formula	case	functional	remark	axial hyperfine parameter b of ⁹¹Zr (defined by A∥ = a + 2b) [MHz]
monoclinic zirconium dioxide	O self-interstitial (O(i)), charge +1, spin 1/2, about C1 symmetry, nucleus: Zr with 8 O at 2.05 to 2.79 Å, 2.79 Å from the atom with the most spin	HSE06	this charge is never the stable one; the isotropic part lacks core polarization	-2.06